V_O in a-In-Ga-O (In:Ga = 1:5) (180-atom supercell, sample 3) was studied in DD-PBE0 + transition-state theory with r2SCAN prefactors (remark: a learned potential made the glass; not checked against measurements; corrected for the glass's own relaxation), where its log10 of the diffusivity's Arrhenius prefactor in cm²/s (charge +2, 100 to 400 °C) equals -0.9. Within r2SCAN ΔSCF on HSE06 geometries, a Zn atom (bonded to 3 O at 1.97 to 2.19 Å and 1 Ga at 2.39 Å; 1.9 Å from the defect's centre; 0.2 Å into the amorphous InGa3Zn2O8 from the interface) at an O vacancy (charge 0; 0.2 Å into the amorphous InGa3Zn2O8 from the interface) in a stack of amorphous Al2O3 on amorphous InGa3Zn2O8 (remark: atoms' shifts narrowly missed their lab check; one small model of the interface) is found to have a core-level Zn 2p binding-energy shift (relative to the mean line inside the amorphous InGa3Zn2O8 without the defect) of 0.39 eV. An O atom (bonded to 2 In and 1 Ga; 3.00 Å from the defect) at an O vacancy (charge +2; the missing O was bonded to 1 In and 2 Ga; nearest metals Ga at 2.4 Å, In at 2.5 Å, Ga at 2.5 Å, Zn at 2.9 Å and Zn at 3.3 Å) in a-In–Ga–Zn–O with cation ratio In:Ga:Zn = 1:3:2 was studied in LAK on r2SCAN geometries (remark: such values missed their lab check; a learned potential made the glass), where its quadrupole coupling C_Q of ¹⁷O equals 5.67 MHz. Within DFT (r2SCAN), H at an interstitial site in amorphous Sn-Zn oxide (Sn:Zn = 1:1 at. ratio) (155-atom supercell, sample 3) (remark: a learned potential made the glass; not checked against measurements; the RPA puts such levels lower in energy) is found to have a transition level below conduction band (+1/-1, between each charge's most stable site, counting only the hydride at -1) of -1.18 eV and a transition level below conduction band (+1/-1, between each charge's most stable site) of -0.54 eV. N-site Ir (Ir_N) in tetragonal AlTiN2 (No. 141) (chemically ordered alloy) was studied in PBEsol on r2SCAN geometries (remark: not checked against measurements), where its solution energy (against bulk Ir and N2) equals 8.86 eV. An unsupported 1.06-nm-thick nanosheet with (100) faces, made of cubic TiN (No. 225) (thickness: 5 atomic layers, top-side adsorbate: ordered O at 5.6 atoms/nm², temperature: 300 K, transport direction: [011]) was studied in DFT (r2SCAN) (remark: not checked against measurements; partly reconstructed from the ideal cut), where its ballistic conductance per width equals 13.0 G₀/nm, its ballistic conductance per cross-sectional area equals 0.948 ×10¹⁵ S/m², its ratio to the bulk's ballistic conductance per area equals 0.755, its ratio to the bulk's conductivity (at the same constant relaxation time) equals 0.643 and its ratio to the clean film's ballistic conductance (along the same crystal direction) equals 0.742. O-site N (N_O) in anatase TiO2 (No. 141) (M_tot = 2 μ_B at q = +3, M_tot = 1 μ_B at q = +2, metastable state at q = +3) was studied in DFT (r2SCAN) (remark: one charge is never the lowest (negative U); a lower electronic state was found; one vibration describes it poorly; from an extrapolated curve; such barriers missed their lab check, and real ones can be far lower), where its Marcus capture barrier (electron capture at charge +3) equals 0.08 eV. The band of the Al-O stretch of OH bonded to Al (mixed with the bend of OH bonded to Al; motion of the slab's own bonds; 4 modes per cell) at the reacting site before the step O-H* + MoO2Cl2 → O-MoO2Cl* + HCl on AlN(10-10) passivated with one OH group on every outermost Al and one H atom on every outermost N (cell area 0.9 nm²) was studied in r2SCAN+rVV10, where its mean length of the stretching bonds equals 1.735 Å, its Cartesian force constant between the bond's two atoms (along the bond) equals 19.3 eV/Å² and its share of the named motion in the band equals 71 %.